Simulation summary

1. AlSeBr (Pca2_1): HSE06+D3 formation energy -1.08 eV/atom
2. CdZnO2 (P3m1): HSE06 volume 14.0 Å³/atom
3. LaPt2Si2 (I4/mmm): r²SCAN volume 18.7 Å³/atom
4. HfIrBe (Pnma): PBE formation energy -0.76 eV/atom
5. ScTaC2 (R-3m): r²SCAN volume 11.7 Å³/atom
6. BaCo2In9 (P6/mmm): r²SCAN formation energy -0.20 eV/atom
7. Fe2Ni3Be (P4/mmm): r²SCAN density 7.95 g/cm³, cohesive energy 4.72 eV/atom, states at Fermi level 0.447 per eV per atom
8. Fe2O3 (P6/mmm): PBE largest atomic moment 2.75 μB, magnetisation 0.10 T, size of the spin polarisation at Fermi level 86 %, lead of parallel spins over the best other order -291 meV per magnetic atom; vs experiment: Fe2O3 (maghemite (γ)): saturation magnetisation 0.528 T; Fe2O3 (α, corundum, R-3c): ordered moment 5 μB (for Fe, approximate, neutron diffraction)
9. Zn2Si2BN5 (P2_1): r²SCAN net magnetic moment 0.00 μB/atom
10. U2Ni3Si6 (Cmmm): r²SCAN density 8.07 g/cm³, energy above competing phases -10 meV/atom, cohesive energy 5.40 eV/atom, states at Fermi level 0.47 per eV per atom
11. Na5Zr2F13 (C2/m): r2SCAN0 computed least direct gap 9.98 eV, density 3.47 g/cm³, energy above competing phases -14 meV/atom
12. antimony trichloride difluoride (P6_3/mmc): r2SCAN+D4 formation energy -1.47 eV/atom
13. GdScSi2 (Pmmn): PBE net magnetic moment 0.00 μB/atom
14. Fe5O8 (C2/m): r²SCAN volume 10.7 Å³/atom
15. La2CuRuO6 (P2_1/m): r²SCAN density 7.17 g/cm³, energy above competing phases 12 meV/atom, cohesive energy 5.91 eV/atom
16. RbBiF6 (R-3): HSE06 computed least direct gap 5.93 eV, density 3.08 g/cm³
17. CsFeO2 (I-42d), transition: Néel: PBE force theorem Curie-Weiss temperature by the force theorem -2044 K, magnon bandwidth by the force theorem 350 meV, magnon speed by the force theorem 112.4 km/s
18. RbCo4O8 (I4/m), double counting: following, kelvin: 600: PBEsol+DMFT at 600 K, paramagnetic paramagnet's gap by DMFT 0.0 eV, mass enhancement by DMFT 1.8, electronic heat capacity coefficient γ by DMFT, per formula unit 97.7 mJ/(mol K²), paramagnet's largest lasting local moment along one axis by DMFT 0.5 μB, largest instantaneous local moment along one axis by DMFT 1.46 μB
19. RbPt4P (C2/m), no spin: r²SCAN formation energy -0.33 eV/atom
20. Cs2AgCrCl6 (P-3m1): r2SCAN+rVV10 net magnetic moment 0.00 μB/atom
21. FrLiMg2Bi2 (P-3m1): HSE06 computed least direct gap 0.93 eV
22. Li2NbO2F (P63/mmc): r²SCAN formation energy -2.79 eV/atom
23. KMgBi (P4/nmm): r²SCAN density 4.48 g/cm³, energy above competing phases -148 meV/atom, cohesive energy 2.24 eV/atom
24. potassium tetrafluoroiodate(III) (P2/c): PBE0 computed band gap 5.48 eV